compound	space group	case	method	result
AuPd3 intermetallic	I4/mmm	-	PBEsol+DMFT	maximum long-time d-shell magnetic moment in the paramagnetic phase 0.116 μB; largest instantaneous d-shell magnetic moment 0.696 μB; quasiparticle mass enhancement 1.204
D019 Co3W	P6_3/mmc	-3% [0001] uniaxial strain, lateral dimensions fixed	PBEsol+DMFT	maximum long-time d-shell magnetic moment in the paramagnetic phase 0.203 μB; largest instantaneous d-shell magnetic moment 1.447 μB; quasiparticle mass enhancement 1.476
Mn2FeCo3Si6 (manganese iron cobalt silicide)	C2/m	-	PBEsol+DMFT	maximum long-time d-shell magnetic moment in the paramagnetic phase 0.239 μB; largest instantaneous d-shell magnetic moment 1.719 μB; quasiparticle mass enhancement 1.298
BaRh2Mg3 intermetallic	P6/mmm	-	PBEsol+DMFT	maximum long-time d-shell magnetic moment in the paramagnetic phase 0.024 μB; largest instantaneous d-shell magnetic moment 0.867 μB; quasiparticle mass enhancement 1.040
ZrTiSi4	Amm2	-	PBEsol+DMFT	maximum long-time d-shell magnetic moment in the paramagnetic phase 0.082 μB; largest instantaneous d-shell magnetic moment 1.626 μB; quasiparticle mass enhancement 1.062
Ti2Ta2CN3	P3m1	in the Ta2W2CN3 lattice	PBEsol+DMFT	maximum long-time d-shell magnetic moment in the paramagnetic phase 0.249 μB; largest instantaneous d-shell magnetic moment 1.444 μB; quasiparticle mass enhancement 1.218
1T-PdSe2	P-3m1	-	PBEsol+DMFT	maximum long-time d-shell magnetic moment in the paramagnetic phase 0.019 μB; largest instantaneous d-shell magnetic moment 0.952 μB; quasiparticle mass enhancement 1.034
V2Co3Al	P4/mmm	-	PBEsol+DMFT	maximum long-time d-shell magnetic moment in the paramagnetic phase 0.941 μB; largest instantaneous d-shell magnetic moment 1.922 μB